Simulation summary

- Mg8LaZn4 (space group I4/mmm), neutral Mg vacancy (12-fold site), 52-atom cell: r²SCAN mean density of states in a window of roughly ±0.4 eV centred on E_F 0.383 states/eV per atom
- rhombohedral Ga2Al5Sb7 (space group R3m, #160): HSE06 calculated largest gap near E_F 1.302 eV, calculated occupied-unoccupied gap 1.302 eV
- monoclinic Cu3Pd3In2SnSb (space group Pm, #6): PBEsol mean density of states in a window of roughly ±0.4 eV centred on E_F 0.306 states/eV per atom, energy of mixing ΔE_mix (reference states: Cu6In2SnSb and Pd6In2SnSb, both in space group Pmm2) -52.48 meV/atom
- tetragonal CeSi2 (space group I41/amd, #141), Al_{Si}, 1/20 substitution: MS-B86bl (remark: doubtful: it includes the strain energy of another functional's geometry) ΔE_sub 0.14 eV
- hexagonal Au3Ag2In (space group P-6m2, #187), neutral V_{In}, supercell size: 24 atoms: PBEsol (remark: doubtful) mean density of states in a window of roughly ±0.4 eV centred on E_F 0.341 states/eV per atom
- KVS2O8 (space group C2/m), neutral Cu interstitial, 36-atom cell, from the pure elements: SOGGA (remark: doubtful: it includes the strain energy of another functional's geometry) formation energy E_f 2.37 eV
- rhombohedral Hf3ZrCN2(11-20) surface (space group R3m, #160), thickness t = 4.8 Å: r²SCAN mean NN distance 2.120 angstrom, height difference between the highest and lowest nuclei in the film 3.215 angstrom, minimum interatomic distance 1.992 angstrom
- TiNb3 (space group Fm-3m), (110) surface, 18.4 Å film: r²SCAN (remark: doubtful) mean density of states in a window of roughly ±0.2 eV centred on E_F 1.627 states/eV per atom
- YCuP (space group P-6m2), (11-20) surface, 11.7 Å film: WC work function 3.81 eV
- Mg2La3In (space group P4/mmm), (101) surface, 14.8 Å film: HSE06 work function 2.88 eV
- orthorhombic BaSiO3, S_{O} (site 2 of 3), 1/24 substitution: SCAN+rVV10 calculated largest gap near E_F 4.739 eV, calculated occupied-unoccupied gap 4.739 eV
- orthorhombic Al4B3As7 (space group Imm2, #44): r²SCAN a 3.706 angstrom, cell length b 25.99 angstrom, lattice parameter c 5.430 angstrom
- tetragonal Y2ZrSb3(110) surface (space group I4/mmm, #139), thickness t = 12.0 Å: HSE06 work function 3.72 eV
- monoclinic HfZr5N5(100) surface (space group C2/m, #12), thickness t = 4.8 Å: r²SCAN surface energy 2.98 J m⁻²
- triclinic AgZn3InS5 (space group P1, #1), Cd_{Zn} (site 1 of 6), 1/12 substitution: PBEsol ΔE_sub 0.43 eV
- orthorhombic Y2InN(001) surface (space group Cmcm, #63), thickness t = 7.2 Å: HSE06 work function 2.97 eV